With r2SCAN+SOC, we obtain for p-type transport in NaCl-type lanthanum arsenide (remark: The undoped crystal's own electrons and holes change the coefficient by 10 μV/K or more up to 10¹⁹ per cm³ at 300 K, up to 10²⁰ at 600 K and up to 10²⁰ at 900 K, and the second set's often at heavier doping and lower temperature too. Those values, of which some even have their sign reversed, hang on the overlap, and on giving electrons and holes the same relaxation time. r2SCAN can close a real gap. HSE06 gives these bands no gap) an absolute Seebeck coefficient S(T = 600 K) at doping level N = 1e+18 cm⁻³ of -56 μV K⁻¹, an absolute Seebeck coefficient S(T = 600 K) at doping level N = 1e+19 cm⁻³ of -40 μV K⁻¹, an absolute Seebeck coefficient S(T = 600 K) at doping level N = 1e+20 cm⁻³ of 94 μV K⁻¹ and an absolute Seebeck coefficient S(T = 600 K) at doping level N = 1e+21 cm⁻³ of 101 μV K⁻¹.
With r2SCAN+SOC, we obtain for p-type transport in tetragonal strontium amide (Sr(NH2)2) (I41/amd, No. 141) an absolute Seebeck coefficient S(T = 600 K) at doping level N = 1e+18 cm⁻³ of 792 μV K⁻¹, an absolute Seebeck coefficient S(T = 600 K) at doping level N = 1e+19 cm⁻³ of 594 μV K⁻¹, an absolute Seebeck coefficient S(T = 600 K) at doping level N = 1e+20 cm⁻³ of 396 μV K⁻¹ and an absolute Seebeck coefficient S(T = 600 K) at doping level N = 1e+21 cm⁻³ of 200 μV K⁻¹.
With HSE06+SOC, we obtain for p-type transport in tetragonal lithium hexafluorogermanate (Li2GeF6) (P42/mnm, No. 136) an absolute Seebeck coefficient S(T = 600 K) at doping level N = 1e+18 cm⁻³ of 755 μV K⁻¹, an absolute Seebeck coefficient S(T = 600 K) at doping level N = 1e+19 cm⁻³ of 557 μV K⁻¹, an absolute Seebeck coefficient S(T = 600 K) at doping level N = 1e+20 cm⁻³ of 360 μV K⁻¹ and an absolute Seebeck coefficient S(T = 600 K) at doping level N = 1e+21 cm⁻³ of 177 μV K⁻¹.
With HSE06+SOC, we obtain for p-type transport in monoclinic BaMgSiS4 (P21/m, No. 11) an absolute Seebeck coefficient S(T = 600 K) at doping level N = 1e+18 cm⁻³ of 683 μV K⁻¹, an absolute Seebeck coefficient S(T = 600 K) at doping level N = 1e+19 cm⁻³ of 485 μV K⁻¹, an absolute Seebeck coefficient S(T = 600 K) at doping level N = 1e+20 cm⁻³ of 288 μV K⁻¹ and an absolute Seebeck coefficient S(T = 600 K) at doping level N = 1e+21 cm⁻³ of 95 μV K⁻¹.